According to r2SCAN+rVV10, Cs₄Au₆S₅ (space group P31m) (for T = 300 K) has a wavenumber below which vibrational modes carry 50% of the heat current of 18 1/cm and a wavenumber below which vibrational modes carry 90% of the heat current of 40 1/cm.

At the r2SCAN+rVV10 level, Ag₂MnSiSe₄ (space group Pmn2₁) (for T = 300 K) shows a wavenumber below which vibrational modes carry 50% of the heat current of 21 1/cm and a wavenumber below which vibrational modes carry 90% of the heat current of 103 1/cm.

According to r2SCAN+U, Nd₂CoPtO₆ (space group P2₁/c) (for T = 300 K) has a wavenumber below which vibrational modes carry 50% of the heat current of 57 1/cm and a wavenumber below which vibrational modes carry 90% of the heat current of 148 1/cm.

At the DFT (r2SCAN) level, La₃CoInS₇ (space group P6₃) (for T = 300 K) shows a wavenumber below which vibrational modes carry 50% of the heat current of 31 1/cm and a wavenumber below which vibrational modes carry 90% of the heat current of 71 1/cm.

At the DFT (r2SCAN) level, Cu3VSe4 (space group P-43m) (at 300 K) shows a wavenumber below which vibrational modes carry 50% of the heat current of 42 1/cm and a wavenumber below which vibrational modes carry 90% of the heat current of 68 1/cm.

At the DFT (r2SCAN) level, AlB2-type MgB₂ (for T = 600 K) shows a wavenumber below which vibrational modes carry 50% of the heat current of 298 1/cm and a wavenumber below which vibrational modes carry 90% of the heat current of 627 1/cm.

At the DFT (r2SCAN) level, AgScZrS₄ (space group Imma) (for T = 300 K) shows a wavenumber below which vibrational modes carry 50% of the heat current of 39 1/cm and a wavenumber below which vibrational modes carry 90% of the heat current of 141 1/cm.

According to DFT (r2SCAN), AlSnO3 (space group P-31m) (at 300 K) has a wavenumber below which vibrational modes carry 50% of the heat current of 57 1/cm and a wavenumber below which vibrational modes carry 90% of the heat current of 166 1/cm.

At the DFT (r2SCAN) level, LaY₃O₆ (space group Ia3̄) (for T = 300 K) shows a wavenumber below which vibrational modes carry 50% of the heat current of 51 1/cm and a wavenumber below which vibrational modes carry 90% of the heat current of 133 1/cm.

According to DFT (r2SCAN), BaSiTeO₆ (space group P312) (for T = 300 K) has a wavenumber below which vibrational modes carry 50% of the heat current of 77 1/cm and a wavenumber below which vibrational modes carry 90% of the heat current of 212 1/cm.

At the DFT (r2SCAN) level, Cu₂Ga₂Se₃S (space group C2) (for T = 600 K) shows a wavenumber below which vibrational modes carry 50% of the heat current of 30 1/cm and a wavenumber below which vibrational modes carry 90% of the heat current of 69 1/cm.

At the DFT (r2SCAN) level, ordered RuSb₁.₅P₀.₅ (space group Pm) (for T = 300 K) shows a wavenumber below which vibrational modes carry 50% of the heat current of 75 1/cm and a wavenumber below which vibrational modes carry 90% of the heat current of 154 1/cm.